Within r2SCAN+rVV10, Al1 Ga1 Lu3 N5 [I4mm, #107] (on the lattice of Sc3GaAlN5) is found to have an electronic density of states near the Fermi level (within about 0.2 eV) of 0.015 states/eV per atom.
Ag1 Ir1 Ti4 [P4/mmm, #123] was studied in DFT-PBEsol, where its electronic density of states near the Fermi level (within about 0.2 eV) equals 0.533 states/eV per atom, its arithmetic mean of the Voigt and Reuss shear moduli equals 73.00 GPa, its Hill Young's modulus EH equals 188.8 GPa, its C11 equals 267.6 GPa, its C12 equals 91.19 GPa and its C13 equals 122.5 GPa.
Mo5 Nb3 [Im-3m, #229] was studied in DFT (LDA), where its electronic density of states near the Fermi level (within about 0.2 eV) equals 0.487 states/eV per atom, its arithmetic mean of the Voigt and Reuss shear moduli equals 103.6 GPa, its Hill Young's modulus EH equals 273.7 GPa, its C11 equals 454.4 GPa, its C12 equals 155.8 GPa and its C44 equals 80.78 GPa.
La1 Se1 Si1 Y1 [R3m, #160] was studied in DFT-HSE06, where its electronic density of states near the Fermi level (within about 0.2 eV) equals 0.150 states/eV per atom.
Ag2 Cd1 Te4 V1 [I-42m, #121] was studied in DFT-r2SCAN, where its electronic density of states near the Fermi level (within about 0.2 eV) equals 0.403 states/eV per atom, its spin polarisation near the Fermi level equals 79.91 % and its largest local spin magnetic moment μ_spin equals 1.637 μB.
Within DFT-PBEsol, Bi2 Br1 O4 Tm1 [P4/mmm, #123] (+1.5% biaxial strain in the (001) plane, other dimensions held) is found to have an electronic density of states near the Fermi level (within about 0.2 eV) of 0.827 states/eV per atom, a spin polarisation near the Fermi level of -100 %, a largest local spin magnetic moment μ_spin of 1.791 μB, a strain energy of 5.633 meV atom⁻¹ and an average of the two in-plane principal stresses (tension taken as positive) of 3.653 GPa.
Within r2SCAN+D3(BJ)-ATM, Ti6PdPt [Pm-3] (+2.25% biaxial strain in the (110) plane) is found to have an electronic density of states near the Fermi level (within about 0.2 eV) of 1.202 states/eV per atom, a strain energy of 9.350 meV atom⁻¹ and an average of the two in-plane principal stresses (tension taken as positive) of 4.187 GPa.
Within DFT (LDA), V6N [P-31m] is found to have an electronic density of states near the Fermi level (within about 0.2 eV) of 1.378 states/eV per atom.
Within DFT-HSE06, C1 Ni3 Zn1 [Pm-3m, #221] (-0.8% biaxial strain in the (001) plane) is found to have an electronic density of states near the Fermi level (within about 0.2 eV) of 0.586 states/eV per atom, a strain energy of 1.756 meV atom⁻¹ and an average of the two in-plane principal stresses (tension taken as positive) of -3.226 GPa.
Within DFT-HSE06, Ca1 Ge2 In2 [P-3m1, #164] is found to have an electronic density of states near the Fermi level (within about 0.2 eV) of 0.073 states/eV per atom.
Within DFT-r2SCAN, Au2 B1 O4 Sc1 [I-4, #82] is found to have an electronic density of states near the Fermi level (within about 0.2 eV) of 0.195 states/eV per atom.
Within DFT-HSE06, Al1 Ca1 Ga1 Zn2 [I-4m2, #119] is found to have an electronic density of states near the Fermi level (within about 0.2 eV) of 0.249 states/eV per atom.